Computed values

Compound & Symmetry & Functional & Result \\
\hline
SrZnNpO5 & C2/c & r2SCAN shifted to the HSE06 gap & n (λ = 589 nm, E at 9° to c) 2.01; index of refraction for b-polarized light (589 nm) 2.05; RI at 589 nm (almost normal to the bc plane) 2.08 \\
ordered Cs$_{0.4}$Li$_{0.6}$I & C2/m & r2SCAN+rVV10 shifted to the HSE06 gap & index of refraction for b-polarized light (589 nm) 1.87; n (λ = 589 nm, E at 10° to c) 1.88; RI at 589 nm (almost normal to the bc plane) 1.88 \\
Rb$_2$LaScSe$_4$ & P2/m & r2SCAN+rVV10 shifted to the HSE06 gap & RI (λ = 589 nm, ⊥ ab plane) 2.36; index of refraction for b-polarized light (589 nm) 2.56; real part of the refractive index for E ∥ a at 589 nm 2.58 \\
BaSn(PO$_4$)$_2$ & P$\bar{3}$ & r2SCAN shifted to the HSE06 gap & n$_o$(589 nm) 1.68; index of refraction along c at a wavelength of 589 nm 1.71 \\
Cs$_2$Cu(CO$_3$)$_2$ & C2/m & r2SCAN shifted to the HSE06 gap & n (λ = 589 nm, E at 6° to c) 1.56; RI at 589 nm (almost normal to the bc plane) 1.62; index of refraction for b-polarized light (589 nm) 1.90 \\
C$_{12}$H$_{14}$O$_6$ & P2$_1$/c & r2SCAN+rVV10 shifted to the HSE06 gap & RI at 589 nm (almost normal to the bc plane) 1.63; index of refraction for b-polarized light (589 nm) 1.83; n (λ = 589 nm, E at 4° to c) 1.97 \\
C$_{28}$H$_{32}$CdO$_9$ & C2 & r2SCAN+rVV10 shifted to the HSE06 gap & RI (λ = 589 nm, ⊥ ab plane) 1.65; index of refraction for b-polarized light (589 nm) 1.79; real part of the refractive index for E ∥ a at 589 nm 2.03 \\
actinium oxyiodide & P4/nmm & r2SCAN shifted to the HSE06 gap + SOC & n$_o$(589 nm) 2.16; index of refraction along c at a wavelength of 589 nm 2.10 \\
RbUOsO$_6$ & Imma & r2SCAN shifted to the HSE06 gap & real part of the refractive index for E ∥ a at 589 nm 5.74; index of refraction for b-polarized light (589 nm) 2.59; index of refraction along c at a wavelength of 589 nm 2.78 \\
Ag$_2$F$_5$ & P$\bar{1}$ & r2SCAN shifted to the HSE06 gap & principal refractive index at 589 nm (34° from b) 2.31; refractive index at 589 nm in a direction 49° from the a axis 3.43; index of refraction along c at a wavelength of 589 nm 4.12 \\
ThZrGe2O8 & I-4m2 & r2SCAN shifted to the HSE06 gap & n$_o$(589 nm) 1.91; index of refraction along c at a wavelength of 589 nm 1.99 \\
SrCdIn2Cl6 & P4mm & r2SCAN+rVV10 shifted to the HSE06 gap & n$_o$(589 nm) 1.92; index of refraction along c at a wavelength of 589 nm 1.89 \\
CsHg2InBr4 & P1 & r2SCAN+rVV10 shifted to the HSE06 gap & n (λ = 589 nm, E at 19° to c) 2.08; principal refractive index at 589 nm (29° from b) 2.13; RI at 589 nm (almost normal to the bc plane) 2.21 \\
Cd$_2$UWO$_8$ & Cmmm & r2SCAN shifted to the HSE06 gap & real part of the refractive index for E ∥ a at 589 nm 2.34; index of refraction for b-polarized light (589 nm) 2.02; index of refraction along c at a wavelength of 589 nm 2.38 \\
NaCaF$_4$ & C2/m & r2SCAN shifted to the HSE06 gap & index of refraction for b-polarized light (589 nm) 1.40; n (λ = 589 nm, E at 50° to c) 1.40; refractive index at 589 nm in a direction 39° from the a axis 2.90 \\
MgPb$_2$As$_2$ & Cmc2$_1$ & r2SCAN+rVV10 shifted to the HSE06 gap & real part of the refractive index for E ∥ a at 589 nm 5.31; index of refraction for b-polarized light (589 nm) 5.29; index of refraction along c at a wavelength of 589 nm 4.13 \\
RhNpRuO$_6$ & P$\bar{3}$1c & r2SCAN shifted to the HSE06 gap & n$_o$(589 nm) 4.29; index of refraction along c at a wavelength of 589 nm 4.05 \\
Cs2MnTiTe4 & Fddd & r2SCAN+rVV10 shifted to the HSE06 gap & real part of the refractive index for E ∥ a at 589 nm 3.26; index of refraction for b-polarized light (589 nm) 2.60; index of refraction along c at a wavelength of 589 nm 2.88 \\
LiSrGdS$_3$ & C2/m & r2SCAN shifted to the HSE06 gap & index of refraction along c at a wavelength of 589 nm 2.34; refractive index along a* (λ = 589 nm) 2.39; index of refraction for b-polarized light (589 nm) 2.41 \\
C$_3$H$_8$Cl$_5$N$_2$NaO$_2$Os & P$\bar{1}$ & r2SCAN+rVV10 shifted to the HSE06 gap & principal refractive index at 589 nm (40° from b) 1.90; n (λ = 589 nm, E at 29° to c) 2.00; refractive index at 589 nm in a direction 22° from the a axis 2.01 \\
FrCoTaO$_2$F$_4$ & C2 & r2SCAN+U shifted to the HSE06 gap & refractive index at 589 nm in a direction 59° from the a axis 1.68; index of refraction for b-polarized light (589 nm) 1.70; n (λ = 589 nm, E at 14° to c) 1.78 \\
C$_{11}$H$_{10}$Cl$_2$N$_2$ & Cc & r2SCAN+rVV10 shifted to the HSE06 gap & real part of the refractive index for E ∥ a at 589 nm 1.84; index of refraction for b-polarized light (589 nm) 1.89; RI (λ = 589 nm, ⊥ ab plane) 2.01 \\
Cs2Sr2BiP & P4mm & r2SCAN+rVV10 shifted to the HSE06 gap & n$_o$(589 nm) 3.05; index of refraction along c at a wavelength of 589 nm 3.18 \\
Ba3InRhO6 & R-3c & r2SCAN shifted to the HSE06 gap & n$_o$(589 nm) 2.15; index of refraction along c at a wavelength of 589 nm 2.30 \\